At the rev-vdW-DF2 with spin-orbit coupling level, a 5-layer stack of WS2 in AbA CaC BcB CaC AbA stacking (sites lettered from the bottom, anions in capitals) (remark: not checked against measurements) shows a mean electrostatic potential at layer 2's atoms minus layer 1's (from the bottom) of 68.5 mV, a mean electrostatic potential at layer 3's atoms minus layer 2's (from the bottom) of 60.3 mV, a mean electrostatic potential at layer 4's atoms minus layer 3's (from the bottom) of -60.3 mV and a mean electrostatic potential at layer 5's atoms minus layer 4's (from the bottom) of -68.5 mV.
According to r2SCAN+rVV10, a 3-layer stack of BN in Ab Ba Ab stacking (sites lettered from the bottom, anions in capitals) (remark: not checked against measurements) has a mean electrostatic potential at layer 2's atoms minus layer 1's (from the bottom) of 23.8 mV, an electron transfer upward from layer 1 to layer 2 of -0.16 ×10¹² cm⁻², a mean electrostatic potential at layer 3's atoms minus layer 2's (from the bottom) of -23.8 mV and an electron transfer upward from layer 2 to layer 3 of 0.16 ×10¹² cm⁻².